r²SCAN with spin-orbit coupling, by independent particles and with the shift to HSE06's gap run on Rb2Te2 (Pbam), gap: HSE06, wavelength: 589, thickness: 500 (remark: rough) finished: absorption coefficient at 589 nm with spin-orbit coupling = 9.40 per μm
r²SCAN with spin-orbit coupling, by independent particles and with the shift to HSE06's gap run on Ga5As5H5I2BrCl2 (P3m1), gap: HSE06, wavelength: 589, thickness: 500 (remark: rough) finished: absorption coefficient at 589 nm with spin-orbit coupling = 1.83 per μm